Relaxed structures from a DFT study of these cases:
- the reaction Cu(PMe3)* + PMe3(g) → Cu(PMe3)2* at a top Cu atom (originally bonded to 3 Cl) on CuCl(110)
- the reaction Cu(PMe3)2* + Cl* → Cu vacancy + CuCl(PMe3)2(g) at a top Cu atom (originally bonded to 3 Cl) on CuCl(110)
- the reaction Cu* + Cl* → Cu vacancy + CuCl(g) at a top Cu atom (originally bonded to 3 Cl) on CuCl(110)
- the reaction Cu* + Cl* + 2 PMe3(g) → Cu vacancy + CuCl(PMe3)2(g) at a top Cu atom (originally bonded to 3 Cl) on CuCl(110)
- the etch reaction CuCl(s) + 2 PMe3(g) → CuCl(PMe3)2(g) of bulk CuCl (F-43m)
- a top Cu atom (originally bonded to 3 Cl) carrying 1 PMe3 on CuCl(110)
- a top Cu atom (originally bonded to 3 Cl) carrying 2 PMe3 on CuCl(110)

They can include metastable forms and reference structures, such as a clean host or a free molecule. Learned potentials proposed many of the starting structures, and made any amorphous part.

A slab (C6Cl40Cu40H18P2), relaxed in r2SCAN+rVV10 with the first 32 atoms held:
106
Lattice="13.0353 0 0 -4.3451 12.2898 0 0 0 27.5" pbc="T T F"
Cl 12.092 0.632 6
Cl 7.573 3.756 6.148
Cl -0.889 9.803 6.06
Cl 0.627 3.82 6.333
Cl 3.107 6.953 6.313
Cl 5.099 0.715 6.448
Cl 9.608 7.147 6.45
Cl 5.309 10.296 6.463
Cu 8.016 5.711 7.099
Cu 1.366 5.764 7.077
Cu 10.294 0.225 7.222
Cu 11.758 2.483 7.181
Cu 5.871 2.699 7.224
Cu 3.611 8.974 7.188
Cu -2.691 9.455 7.328
Cu -1.094 11.67 7.266
Cu 2.145 3.43 7.918
Cu 6.045 8.844 7.964
Cu 6.531 0.424 8.143
Cu -1.965 7.074 8.071
Cl 1.945 0.923 8.221
Cl 4.275 4.064 8.2
Cu 4.342 6.754 8.201
Cu 12.612 0.35 8.257
Cu 8.169 3.28 8.26
Cl 10.572 4.003 8.264
Cu -0.366 9.421 8.283
Cl 8.449 10.142 8.255
Cl 1.986 10.181 8.281
Cl 8.697 0.835 8.622
Cl 6.624 6.789 8.587
Cl 0.17 7.002 8.607
Cu 11.787 2.79 9.722
Cu 3.279 9.031 9.745
Cu 5.428 2.989 9.819
Cu -3.199 9.295 9.843
Cu -1.245 12.178 9.86
Cl 0.955 3.719 10.055
Cl 5.433 9.93 10.107
Cl 5.347 0.719 10.21
Cl 9.844 6.94 10.177
Cl 3.245 6.822 10.258
Cl 11.911 0.63 10.397
Cl 7.565 3.783 10.361
Cl -1.052 9.954 10.386
Cu 1.096 5.932 10.664
Cu 5.312 12.126 10.69
Cu 7.858 6.027 10.81
Cl 4.387 3.692 11.931
Cl 10.94 3.816 11.934
Cl 8.666 9.912 11.949
Cl 2.265 9.957 11.852
Cl 2.339 0.732 12.013
Cu 2.147 3.754 12.03
Cu 6.303 9.428 12.135
Cu 6.154 0.152 12.213
Cl -0.226 7.029 12.195
Cl 6.326 6.992 12.2
Cl 8.514 0.895 12.312
Cu 10.439 6.192 12.27
Cu 0.246 0.133 12.392
Cu 3.912 5.809 12.379
Cu 8.795 3.915 12.487
Cu 0.161 9.495 12.5
Cu -0.699 2.487 13.232
Cu 1.493 5.904 13.205
Cu 3.943 9.416 13.183
Cu 5.426 11.569 13.182
Cu 8.129 6.254 13.331
Cu 9.788 8.532 13.268
Cu -0.459 11.9 13.258
Cl 3.162 7.233 13.944
Cl 11.774 0.489 13.994
Cl 0.934 3.827 13.977
Cl 7.237 4.078 14.024
Cl -1.387 9.907 14.044
Cl 5.746 0.212 14.397
Cl 5.772 9.703 14.393
Cl 9.973 6.708 14.51
H 9.918 2.556 14.841
H 3.898 4.559 14.77
H 2.98 1.806 14.855
H 4.626 12.071 15.502
Cu 6.459 2.264 15.621
C 3.092 1.824 15.941
C 9.817 2.774 15.905
C 3.958 4.545 15.86
H 9.639 3.845 16.01
H 4.696 5.291 16.157
H 3.284 0.805 16.28
H 2.981 4.806 16.272
H 2.165 2.195 16.382
H 10.742 2.496 16.415
P 4.501 2.893 16.376
C 8.94 0.122 16.539
P 8.391 1.855 16.567
H 5.585 12.284 16.982
H 3.87 11.789 17.064
C 4.382 2.973 18.199
C 8.467 2.263 18.348
H 3.388 3.299 18.514
H 8.261 3.325 18.485
H 4.587 1.989 18.623
H 5.126 3.673 18.582
H 9.451 2.033 18.764
H 7.709 1.694 18.887

A slab (C6Cl40Cu40H18P2), relaxed in r2SCAN+rVV10 with the first 32 atoms held:
106
Lattice="13.0353 0 0 -4.3451 12.2898 0 0 0 27.5" pbc="T T F"
Cl 12.092 0.632 6
Cl 7.573 3.756 6.148
Cl -0.889 9.803 6.06
Cl 0.627 3.82 6.333
Cl 3.107 6.953 6.313
Cl 5.099 0.715 6.448
Cl 9.608 7.147 6.45
Cl 5.309 10.296 6.463
Cu 8.016 5.711 7.099
Cu 1.366 5.764 7.077
Cu 10.294 0.225 7.222
Cu 11.758 2.483 7.181
Cu 5.871 2.699 7.224
Cu 3.611 8.974 7.188
Cu -2.691 9.455 7.328
Cu -1.094 11.67 7.266
Cu 2.145 3.43 7.918
Cu 6.045 8.844 7.964
Cu 6.531 0.424 8.143
Cu -1.965 7.074 8.071
Cl 1.945 0.923 8.221
Cl 4.275 4.064 8.2
Cu 4.342 6.754 8.201
Cu 12.612 0.35 8.257
Cu 8.169 3.28 8.26
Cl 10.572 4.003 8.264
Cu -0.366 9.421 8.283
Cl 8.449 10.142 8.255
Cl 1.986 10.181 8.281
Cl 8.697 0.835 8.622
Cl 6.624 6.789 8.587
Cl 0.17 7.002 8.607
Cu 11.829 2.799 9.708
Cu 3.268 9.034 9.749
Cu 5.403 2.921 9.797
Cu -3.177 9.304 9.832
Cu -1.221 12.202 9.861
Cl 0.972 3.734 10.041
Cl 5.416 9.936 10.11
Cl 9.857 6.946 10.173
Cl 5.373 0.677 10.258
Cl 3.249 6.833 10.274
Cl 11.863 0.627 10.377
Cl 7.547 3.774 10.351
Cl -1.042 9.971 10.392
Cu 1.092 5.934 10.68
Cu 5.263 12.129 10.714
Cu 7.865 6.028 10.769
Cl 4.392 3.666 11.907
Cl 10.987 3.845 11.862
Cl 8.651 9.909 11.918
Cl 2.279 9.997 11.921
Cl 2.274 0.798 11.964
Cu 2.151 3.655 12.056
Cu 6.281 9.384 12.124
Cl 6.342 6.981 12.184
Cl -0.189 7.075 12.21
Cu 0.21 0.086 12.326
Cu 10.525 6.245 12.265
Cu 6.107 0.191 12.364
Cl 8.477 0.84 12.375
Cu 8.864 4.016 12.385
Cu 3.854 5.747 12.383
Cu 0.172 9.668 12.551
Cu -0.826 2.393 13.163
Cu 1.451 5.816 13.213
Cu 9.771 8.549 13.249
Cu 3.937 9.327 13.215
Cu 5.421 11.498 13.192
Cu 8.205 6.356 13.284
Cu -0.557 12.033 13.325
Cl 0.814 3.747 13.908
Cl 11.763 0.397 13.976
Cl 7.37 4.154 13.972
Cl 3.148 7.126 13.989
Cl -1.428 10.006 14.031
Cl 5.777 9.618 14.403
Cl 5.49 0.704 14.452
Cl 10.035 6.756 14.512
H 3.552 4.004 14.737
H 9.991 2.555 14.81
H 4.409 12.093 15.306
H 5.572 5.948 15.533
Cu 6.619 2.602 15.709
C 3.426 3.771 15.796
C 9.955 2.692 15.893
H 3.025 2.759 15.863
H 9.862 3.762 16.087
H 2.717 4.477 16.233
H 10.878 2.31 16.332
C 8.851 0.07 16.361
P 8.485 1.841 16.547
P 5.05 3.847 16.589
C 5.437 5.628 16.567
H 5.51 12.102 16.704
H 3.764 11.778 16.91
H 4.628 6.211 17.011
H 6.366 5.814 17.108
C 8.672 2.086 18.349
C 4.667 3.531 18.347
H 4.33 2.5 18.462
H 8.584 3.148 18.581
H 9.642 1.724 18.699
H 3.885 4.205 18.706
H 7.88 1.552 18.876
H 5.564 3.667 18.952

A slab (C6Cl40Cu40H18P2), relaxed in r2SCAN+rVV10 with the first 32 atoms held:
106
Lattice="13.0353 0 0 -4.3451 12.2898 0 0 0 27.5" pbc="T T F"
Cl 12.092 0.632 6
Cl 7.573 3.756 6.148
Cl -0.889 9.803 6.06
Cl 0.627 3.82 6.333
Cl 3.107 6.953 6.313
Cl 5.099 0.715 6.448
Cl 9.608 7.147 6.45
Cl 5.309 10.296 6.463
Cu 8.016 5.711 7.099
Cu 1.366 5.764 7.077
Cu 10.294 0.225 7.222
Cu 11.758 2.483 7.181
Cu 5.871 2.699 7.224
Cu 3.611 8.974 7.188
Cu -2.691 9.455 7.328
Cu -1.094 11.67 7.266
Cu 2.145 3.43 7.918
Cu 6.045 8.844 7.964
Cu 6.531 0.424 8.143
Cu -1.965 7.074 8.071
Cl 1.945 0.923 8.221
Cl 4.275 4.064 8.2
Cu 4.342 6.754 8.201
Cu 12.612 0.35 8.257
Cu 8.169 3.28 8.26
Cl 10.572 4.003 8.264
Cu -0.366 9.421 8.283
Cl 8.449 10.142 8.255
Cl 1.986 10.181 8.281
Cl 8.697 0.835 8.622
Cl 6.624 6.789 8.587
Cl 0.17 7.002 8.607
Cu 11.829 2.799 9.708
Cu 3.268 9.033 9.749
Cu 5.406 2.925 9.796
Cu -3.176 9.306 9.832
Cu -1.223 12.202 9.861
Cl 0.971 3.733 10.044
Cl 5.418 9.934 10.111
Cl 9.856 6.948 10.171
Cl 5.373 0.678 10.256
Cl 3.249 6.831 10.274
Cl 11.866 0.627 10.377
Cl 7.548 3.775 10.352
Cl -1.041 9.972 10.392
Cu 1.09 5.934 10.677
Cu 5.266 12.128 10.711
Cu 7.864 6.028 10.77
Cl 4.393 3.666 11.907
Cl 10.98 3.847 11.863
Cl 8.653 9.911 11.92
Cl 2.28 9.992 11.919
Cl 2.277 0.797 11.968
Cu 2.153 3.659 12.06
Cu 6.282 9.384 12.125
Cl 6.341 6.98 12.187
Cl -0.193 7.076 12.207
Cu 0.211 0.088 12.327
Cu 10.522 6.247 12.264
Cu 6.114 0.19 12.353
Cl 8.48 0.842 12.37
Cu 8.855 4.018 12.392
Cu 3.855 5.749 12.384
Cu 0.174 9.664 12.551
Cu -0.826 2.396 13.157
Cu 1.449 5.82 13.208
Cu 9.778 8.554 13.25
Cu 3.934 9.327 13.218
Cu 5.418 11.497 13.19
Cu 8.205 6.358 13.283
Cu -0.547 12.034 13.322
Cl 0.811 3.751 13.907
Cl 11.76 0.401 13.975
Cl 7.361 4.153 13.978
Cl 3.146 7.124 13.991
Cl -1.423 10.007 14.032
Cl 5.777 9.617 14.402
Cl 5.517 0.669 14.454
Cl 10.033 6.758 14.513
H 10.003 2.567 14.805
H 3.538 3.989 14.754
H 4.452 12.091 15.321
H 5.52 5.909 15.569
Cu 6.632 2.579 15.702
H 3.056 2.664 15.805
C 3.42 3.691 15.797
C 9.967 2.708 15.887
H 9.867 3.777 16.079
H 10.894 2.334 16.327
H 2.685 4.346 16.271
C 8.893 0.079 16.373
P 8.506 1.846 16.547
P 5.04 3.784 16.597
C 5.395 5.572 16.599
H 5.557 12.127 16.715
H 3.816 11.782 16.931
H 6.323 5.765 17.138
H 4.579 6.134 17.057
C 8.688 2.108 18.347
C 4.657 3.445 18.351
H 4.34 2.407 18.457
H 8.597 3.172 18.569
H 9.657 1.751 18.702
H 3.863 4.101 18.715
H 7.895 1.577 18.877
H 5.551 3.594 18.958

A slab (C6Cl40Cu40H18P2), relaxed in r2SCAN+rVV10 with the first 32 atoms held:
106
Lattice="13.0353 0 0 -4.3451 12.2898 0 0 0 27.5" pbc="T T F"
Cl 12.092 0.632 6
Cl 7.573 3.756 6.148
Cl -0.889 9.803 6.06
Cl 0.627 3.82 6.333
Cl 3.107 6.953 6.313
Cl 5.099 0.715 6.448
Cl 9.608 7.147 6.45
Cl 5.309 10.296 6.463
Cu 8.016 5.711 7.099
Cu 1.366 5.764 7.077
Cu 10.294 0.225 7.222
Cu 11.758 2.483 7.181
Cu 5.871 2.699 7.224
Cu 3.611 8.974 7.188
Cu -2.691 9.455 7.328
Cu -1.094 11.67 7.266
Cu 2.145 3.43 7.918
Cu 6.045 8.844 7.964
Cu 6.531 0.424 8.143
Cu -1.965 7.074 8.071
Cl 1.945 0.923 8.221
Cl 4.275 4.064 8.2
Cu 4.342 6.754 8.201
Cu 12.612 0.35 8.257
Cu 8.169 3.28 8.26
Cl 10.572 4.003 8.264
Cu -0.366 9.421 8.283
Cl 8.449 10.142 8.255
Cl 1.986 10.181 8.281
Cl 8.697 0.835 8.622
Cl 6.624 6.789 8.587
Cl 0.17 7.002 8.607
Cu 11.812 2.825 9.736
Cu 3.208 8.944 9.706
Cu 3.325 0.107 9.846
Cu 5.416 2.857 9.771
Cu -3.222 9.27 9.839
Cl 0.969 3.721 10.051
Cl 9.885 6.95 10.194
Cl 5.314 9.943 10.152
Cl 5.515 0.643 10.305
Cl 11.801 0.637 10.346
Cl 7.562 3.857 10.338
Cl 3.247 6.78 10.266
Cl -1.111 10.043 10.34
Cu 1.094 5.911 10.687
Cu 7.849 6.106 10.801
Cu 5.125 12.062 10.807
Cl 2.253 0.846 11.904
Cl 4.454 3.641 11.876
Cl 11.013 3.878 11.932
Cl 2.08 9.784 11.923
Cl 8.537 9.95 11.874
Cu 2.216 3.622 12.021
Cu 0.173 0.144 12.212
Cl 6.313 7.11 12.161
Cu 6.128 9.575 12.214
Cl 8.677 1.216 12.308
Cu 10.454 6.254 12.309
Cl -0.156 6.991 12.286
Cu 8.85 4.094 12.411
Cu 4.063 5.746 12.354
Cu -0.151 9.391 12.416
Cu 2.756 11.885 12.436
Cu -0.671 2.486 13.205
Cu 1.647 5.794 13.182
Cu 9.562 8.523 13.199
Cu -0.676 11.885 13.172
Cu 8.12 6.378 13.335
Cu 5.196 11.737 13.427
Cu 3.709 9.594 13.47
Cl 11.785 0.466 13.925
Cl 3.326 7.143 13.936
Cl 5.543 0.439 13.988
Cl 1.027 3.744 13.983
Cl 7.37 4.288 14.018
Cl -1.661 10.026 13.954
Cl 10.016 6.83 14.528
Cl 5.73 9.79 14.451
H 9.294 2.611 14.824
H 1.186 8.182 14.915
Cu 3.043 11.567 15.045
H 10.551 1.762 15.745
H 0.02 9.251 15.696
C 9.55 2.185 15.792
C 0.951 8.705 15.839
H 6.582 2.491 16.118
P 8.362 0.892 16.27
P 2.255 9.889 16.296
H 3.948 8.166 16.413
H 9.524 2.983 16.538
H 0.823 7.973 16.64
C 6.987 1.893 16.935
C 3.51 8.861 17.129
H 6.192 1.258 17.323
H 0.587 11.304 17.326
H 5.737 11.965 17.444
H 4.306 9.494 17.523
H 7.349 2.558 17.723
C 1.412 10.701 17.708
C 9.199 0.234 17.758
H 3.053 8.296 17.943
H 2.092 11.348 18.258
H 4.202 11.852 18.316
H 9.512 1.051 18.412
H 1.013 9.943 18.387

A slab (C6Cl40Cu40H18P2), relaxed in r2SCAN+rVV10 with the first 32 atoms held:
106
Lattice="13.0353 0 0 -4.3451 12.2898 0 0 0 27.5" pbc="T T F"
Cl 12.092 0.632 6
Cl 7.573 3.756 6.148
Cl -0.889 9.803 6.06
Cl 0.627 3.82 6.333
Cl 3.107 6.953 6.313
Cl 5.099 0.715 6.448
Cl 9.608 7.147 6.45
Cl 5.309 10.296 6.463
Cu 8.016 5.711 7.099
Cu 1.366 5.764 7.077
Cu 10.294 0.225 7.222
Cu 11.758 2.483 7.181
Cu 5.871 2.699 7.224
Cu 3.611 8.974 7.188
Cu -2.691 9.455 7.328
Cu -1.094 11.67 7.266
Cu 2.145 3.43 7.918
Cu 6.045 8.844 7.964
Cu 6.531 0.424 8.143
Cu -1.965 7.074 8.071
Cl 1.945 0.923 8.221
Cl 4.275 4.064 8.2
Cu 4.342 6.754 8.201
Cu 12.612 0.35 8.257
Cu 8.169 3.28 8.26
Cl 10.572 4.003 8.264
Cu -0.366 9.421 8.283
Cl 8.449 10.142 8.255
Cl 1.986 10.181 8.281
Cl 8.697 0.835 8.622
Cl 6.624 6.789 8.587
Cl 0.17 7.002 8.607
Cu 11.822 2.831 9.724
Cu 3.333 8.968 9.672
Cu 5.473 2.927 9.79
Cu -3.199 9.287 9.834
Cu -1.161 12.212 9.84
Cl 0.969 3.736 10.047
Cl 5.396 9.967 10.128
Cl 9.856 6.95 10.193
Cl 5.388 0.66 10.271
Cl 3.246 6.798 10.272
Cl 11.843 0.652 10.365
Cl 7.59 3.836 10.355
Cl -1.069 9.962 10.384
Cu 1.088 5.93 10.693
Cu 5.255 12.143 10.713
Cu 7.83 6.093 10.832
Cl 2.225 0.813 11.911
Cl 4.44 3.668 11.871
Cl 11.008 3.86 11.928
Cl 2.323 9.837 11.865
Cl 8.561 9.959 11.933
Cu 2.2 3.618 12.01
Cl 8.413 1.021 12.223
Cl 6.31 7.072 12.21
Cu 6.214 9.515 12.194
Cu 0.155 0.147 12.325
Cu 10.453 6.227 12.294
Cl -0.167 7.04 12.266
Cu 3.931 5.749 12.381
Cu 1.857 11.994 12.377
Cu 8.876 4.01 12.48
Cu 0.209 9.559 12.55
Cu -0.706 2.475 13.23
Cu 1.488 5.737 13.2
Cu 9.552 8.472 13.192
Cu -0.625 11.931 13.198
Cu 5.091 11.711 13.292
Cu 8.122 6.304 13.355
Cl 11.654 0.478 13.926
Cl -1.501 9.989 13.91
Cl 1.026 3.661 13.998
Cl 3.16 7.018 14.04
Cl 5.364 0.86 14.13
Cl 7.387 4.213 14.054
Cu 2.755 9.603 14.132
Cl 5.232 9.746 14.221
Cl 10.027 6.818 14.534
Cu 2.985 12.154 14.757
H 9.964 2.149 15.243
H -0.181 8.052 15.314
H 1.16 7.07 15.93
H 8.56 2.91 15.987
P 1.691 9.423 16.025
C 9.344 2.169 16.14
C 0.581 7.978 16.088
H -0.202 10.908 16.079
H 6.426 11.797 16.229
P 8.598 0.536 16.413
C 0.648 10.734 16.738
H 1.205 11.666 16.825
H 9.961 2.443 16.999
C 5.66 11.828 17.002
H 0.095 7.939 17.067
H 3.509 8.225 17.063
H 5.357 10.804 17.214
C 2.858 9.043 17.375
H 3.475 9.914 17.587
H 6.803 1.477 17.74
H 0.288 10.423 17.721
H 6.076 12.284 17.903
C 7.65 0.823 17.953
H 2.318 8.755 18.28
H 2.927 12.173 18.356
H 8.289 1.298 18.701
